Computed values

Compound; System; Functional; Remark; Result
amorphous Ga-Zn mixed oxide with a molar Ga-to-Zn ratio of 2:1; "Zn atom (bonded to 4 O; 3.29 Å from the defect) at interstitial H (charge -1; as a hydroxyl; nearest metals Zn at 2.2 Å, Zn at 2.5 Å, Ga at 2.5 Å, Ga at 2.7 Å and Ga at 2.7 Å)"; DFT (r2SCAN); "such values missed their lab check; a learned potential made the glass; the structure isn't a minimum in HSE06; metals trap two of the electrons; includes a lasting rearrangement of the glass"; "⁶⁷Zn quadrupolar coupling constant C_Q 20.3 MHz; electric field gradient asymmetry parameter 0.56"
amorphous Ga-Zn mixed oxide with a molar Ga-to-Zn ratio of 1:2; "Zn atom (bonded to 4 O; 3.70 Å from the defect) at an O vacancy holding two H (charge +2; as one H on metal and a hydroxyl; the missing O was bonded to 1 Ga and 3 Zn; nearest metals Ga at 1.7 Å, Zn at 2.3 Å, Zn at 2.8 Å, Zn at 3.0 Å and Zn at 3.4 Å)"; LAK on r2SCAN geometries; "such values missed their lab check; a learned potential made the glass"; ⁶⁷Zn quadrupolar coupling constant C_Q -11.7 MHz
amorphous mixed oxide of indium, gallium and zinc in the atomic proportions 1:1:4; "Zn atom (bonded to 4 O; 3.17 Å from the defect) at an O vacancy with one H 2.9 Å away (charge -1; as H on metal; the missing O was bonded to 4 Zn; the metals nearest to the vacant site are Zn at 1.1 Å, Zn at 1.6 Å, Zn at 2.2 Å, Zn at 3.2 Å and Zn at 3.3 Å)"; DFT (r2SCAN); "such values missed their lab check; a learned potential made the glass; metals trap two of the electrons, and in HSE06 such forms are almost never as stable as charge +1; includes a lasting rearrangement of the glass"; "⁶⁷Zn quadrupolar coupling constant C_Q 35.5 MHz; electric field gradient asymmetry parameter 0.48"
amorphous mixed oxide of indium, gallium and zinc in the atomic proportions 2:1:1; "Zn atom (bonded to 4 O; 3.37 Å from the defect) at an O vacancy with one H 2.2 Å away (charge -1; as H on metal; the missing O was bonded to 1 In and 2 Ga; the metals nearest to the vacant site are Ga at 1.0 Å, Ga at 1.8 Å, In at 2.7 Å, In at 3.0 Å and Zn at 3.4 Å)"; DFT (r2SCAN); "such values missed their lab check; a learned potential made the glass; metals trap two of the electrons, and in HSE06 such forms are almost never as stable as charge +1"; "⁶⁷Zn quadrupolar coupling constant C_Q -11.0 MHz; electric field gradient asymmetry parameter 0.82"
amorphous In-Zn mixed oxide with a molar In-to-Zn ratio of 1:2; "Zn atom (bonded to 4 O; 3.13 Å from the defect) at an O vacancy holding two H (charge 0; as two H on metals; the missing O was bonded to 1 In and 3 Zn; nearest metals Zn at 1.9 Å, Zn at 2.0 Å, In at 2.1 Å, Zn at 2.7 Å and Zn at 2.9 Å)"; LAK on r2SCAN geometries; "such values missed their lab check; a learned potential made the glass"; ⁶⁷Zn quadrupolar coupling constant C_Q 14.2 MHz
amorphous In-Ga-Zn oxide (In:Ga:Zn = 5:1:3); "Zn atom (neighbours O at 1.94, 1.94 and 1.98 Å; H at 1.62 Å; nearest metal Zn at 2.85 Å; 1.62 Å from the defect) at an O vacancy holding one H (charge -1; as H on metal; the missing O was bonded to 2 In and 2 Zn; nearest metals In at 1.7 Å, In at 2.0 Å, Zn at 2.3 Å, Zn at 2.9 Å and Ga at 3.6 Å)"; HSE06 on r2SCAN geometries; "such values missed their lab check; a learned potential made the glass; it may ionize in a larger cell; metals trap two of the electrons, and in HSE06 such forms are almost never as stable as charge +1"; "⁶⁷Zn quadrupolar coupling constant C_Q 21.2 MHz; electric field gradient asymmetry parameter 0.81"
amorphous mixed oxide of indium, gallium and zinc in the atomic proportions 1:3:2; "Zn atom (bonded to 4 O; 2.63 Å from the defect) at an O vacancy holding two H (charge 0; as two H on metals; the missing O was bonded to 1 Ga and 3 Zn; nearest metals Zn at 1.7 Å, Zn at 2.0 Å, Ga at 2.3 Å, Zn at 2.9 Å and Ga at 3.2 Å)"; DFT (r2SCAN); "such values missed their lab check; a learned potential made the glass"; "⁶⁷Zn quadrupolar coupling constant C_Q 23.5 MHz; electric field gradient asymmetry parameter 0.54"
amorphous Ga-Zn oxide (Ga:Zn = 1:1); "Zn atom (bonded to 4 O; 2.87 Å from the defect) at an O vacancy holding two H (charge 0; as two H on metals; the missing O was bonded to 2 Ga and 1 Zn; nearest metals Ga at 1.8 Å, Ga at 1.9 Å, Zn at 2.4 Å, Zn at 2.6 Å and Ga at 3.4 Å)"; HSE06 on r2SCAN geometries; "such values missed their lab check; a learned potential made the glass; includes a lasting rearrangement of the glass; the sign means little, as η is near 1"; ⁶⁷Zn quadrupolar coupling constant C_Q -37.8 MHz
amorphous In-Ga-Zn oxide (In:Ga:Zn = 2:1:3); "Zn atom (bonded to 5 O; to 4 O without the defect; 2.38 Å from the defect) at interstitial H (charge +1; as a hydroxyl; nearest metals Zn at 2.4 Å, Ga at 2.4 Å, In at 2.4 Å, Zn at 2.6 Å and In at 2.7 Å)"; DFT (r2SCAN); "such values missed their lab check; a learned potential made the glass; includes a lasting rearrangement of the glass"; "⁶⁷Zn quadrupolar coupling constant C_Q 25.2 MHz; electric field gradient asymmetry parameter 0.15"
amorphous In-Zn mixed oxide with a molar In-to-Zn ratio of 1:3; "Zn atom (bonded to 4 O; 3.16 Å from the defect) at an O vacancy with one H 3.0 Å away (charge -1; as H on metal; the missing O was bonded to 1 In and 3 Zn; the metals nearest to the vacant site are Zn at 1.4 Å, Zn at 1.5 Å, In at 2.1 Å, Zn at 2.5 Å and Zn at 3.2 Å)"; DFT (r2SCAN); "such values missed their lab check; a learned potential made the glass; it may ionize in a larger cell; metals trap two of the electrons, and in HSE06 such forms are almost never as stable as charge +1"; "⁶⁷Zn quadrupolar coupling constant C_Q 23.6 MHz; electric field gradient asymmetry parameter 0.68"
amorphous In-Zn mixed oxide with a molar In-to-Zn ratio of 1:5; "Zn atom (bonded to 4 O; 3.63 Å from the defect) at an O vacancy (charge 0; the missing O was bonded to 1 In and 3 Zn; nearest metals Zn at 1.7 Å, In at 1.8 Å, Zn at 2.1 Å, Zn at 2.2 Å and Zn at 3.2 Å)"; DFT (r2SCAN); "such values missed their lab check; a learned potential made the glass; includes a lasting rearrangement of the glass"; "⁶⁷Zn quadrupolar coupling constant C_Q 20.6 MHz; electric field gradient asymmetry parameter 0.11"
amorphous Ga-Zn oxide (Ga:Zn = 1:5); Zn atom (bonded to 4 O at 1.95 to 2.08 Å) (the lower in coupling of 2 such), defect-free, quenched sample 5; DFT (r2SCAN); "such values missed their lab check; a learned potential made the glass"; "⁶⁷Zn quadrupolar coupling constant C_Q 11.6 MHz; electric field gradient asymmetry parameter 0.63"
amorphous mixed oxide of indium, gallium and zinc in the atomic proportions 5:1:6; "Zn atom (bonded to 4 O; to 5 O without the defect; 2.62 Å from the defect) at interstitial H (charge -1; as H on metal; nearest metals Zn at 1.6 Å, In at 2.0 Å, Zn at 2.4 Å, Zn at 2.6 Å and Zn at 3.2 Å)"; HSE06 on r2SCAN geometries; "such values missed their lab check; a learned potential made the glass; usually not the lowest form at this charge; includes a lasting rearrangement of the glass"; ⁶⁷Zn quadrupolar coupling constant C_Q 15.0 MHz
amorphous mixed oxide of indium, gallium and zinc in the atomic proportions 1:3:6; "Zn atom (bonded to 5 O; 2.37 Å from the defect) at an O vacancy (charge +2; the missing O was bonded to 3 In and 1 Zn; nearest metals Zn at 2.4 Å, In at 2.4 Å, In at 2.5 Å, In at 2.7 Å and In at 2.9 Å)"; DFT (r2SCAN); "such values missed their lab check; a learned potential made the glass; includes a lasting rearrangement of the glass"; "⁶⁷Zn quadrupolar coupling constant C_Q 36.4 MHz; electric field gradient asymmetry parameter 0.32"
amorphous mixed oxide of indium, gallium and zinc in the atomic proportions 3:2:1; "Zn atom (bonded to 4 O; 3.29 Å from the defect) at an O vacancy holding one H (charge +1; as H on metal; the missing O was bonded to 1 In, 2 Ga and 1 Zn; nearest metals Ga at 1.8 Å, In at 2.0 Å, Ga at 2.6 Å, Zn at 3.1 Å and Ga at 3.2 Å)"; LAK on r2SCAN geometries; "such values missed their lab check; a learned potential made the glass"; ⁶⁷Zn quadrupolar coupling constant C_Q 27.0 MHz
low-density amorphous InGaZnO₄ (5.53 g/cm³); "Zn atom (bonded to 4 O; 3.42 Å from the defect) at an O vacancy with one H 4.3 Å away (charge +1; as H on metal; the missing O was bonded to 3 Ga and 1 Zn; the metals nearest to the vacant site are Ga at 2.1 Å, Zn at 2.2 Å, Ga at 2.4 Å, Ga at 2.5 Å and Ga at 3.1 Å)"; DFT (r2SCAN); "such values missed their lab check; a learned potential made the glass; the structure isn't a minimum in HSE06"; "⁶⁷Zn quadrupolar coupling constant C_Q -26.5 MHz; electric field gradient asymmetry parameter 0.67"
amorphous In-Zn oxide (In:Zn = 1:1); "Zn atom (bonded to 4 O; 3.54 Å from the defect) at interstitial H (charge -1; as a hydroxyl; nearest metals Zn at 2.5 Å, Zn at 2.5 Å, In at 2.6 Å, In at 2.9 Å and In at 3.1 Å)"; HSE06 on r2SCAN geometries; "such values missed their lab check; a learned potential made the glass; it may ionize in a larger cell; metals trap two of the electrons, and in HSE06 such forms are almost never as stable as charge +1; includes a lasting rearrangement of the glass"; ⁶⁷Zn quadrupolar coupling constant C_Q 26.6 MHz
amorphous mixed oxide of indium, gallium and zinc in the atomic proportions 4:2:3; "Zn atom (bonded to 4 O; 2.55 Å from the defect) at an O vacancy with one H 3.4 Å away (charge -1; as H on metal; the missing O was bonded to 1 In, 1 Ga and 2 Zn; the metals nearest to the vacant site are In at 1.4 Å, In at 2.1 Å, In at 2.1 Å, Zn at 3.0 Å and Ga at 3.4 Å)"; LAK on r2SCAN geometries; "such values missed their lab check; a learned potential made the glass; metals trap two of the electrons, and in HSE06 such forms are almost never as stable as charge +1"; ⁶⁷Zn quadrupolar coupling constant C_Q 46.8 MHz
amorphous mixed oxide of indium, gallium and zinc in the atomic proportions 1:4:1; "Zn atom (bonded to 4 O; 3.94 Å from the defect) at an O vacancy (charge +2; the missing O was bonded to 2 Ga and 1 Zn; nearest metals Zn at 2.0 Å, Ga at 2.4 Å, Ga at 3.0 Å, Zn at 3.5 Å and In at 3.6 Å)"; DFT (r2SCAN); "such values missed their lab check; a learned potential made the glass"; "⁶⁷Zn quadrupolar coupling constant C_Q -19.4 MHz; electric field gradient asymmetry parameter 0.30"
amorphous mixed oxide of indium, gallium and zinc in the atomic proportions 1:1:2; "Zn atom (neighbours O at 1.89, 1.95 and 1.95 Å; H at 1.61 Å; nearest metal In at 2.88 Å; 1.61 Å from the defect) at an O vacancy holding one H (charge -1; as H on metal; the missing O was bonded to 1 In, 1 Ga and 2 Zn; nearest metals In at 1.6 Å, Ga at 1.6 Å, Zn at 2.5 Å, Ga at 2.9 Å and Zn at 2.9 Å)"; DFT (r2SCAN); "such values missed their lab check; a learned potential made the glass; metals trap two of the electrons, and in HSE06 such forms are almost never as stable as charge +1"; "⁶⁷Zn quadrupolar coupling constant C_Q 15.7 MHz; electric field gradient asymmetry parameter 0.60"
amorphous mixed oxide of indium, gallium and zinc in the atomic proportions 4:1:1; Zn atom (bonded to 5 O at 1.97 to 2.16 Å), non-defective cell, melt-quench realization 5; HSE06 on r2SCAN geometries; "such values missed their lab check; a learned potential made the glass; the sign means little, as η is near 1"; ⁶⁷Zn quadrupolar coupling constant C_Q -19.0 MHz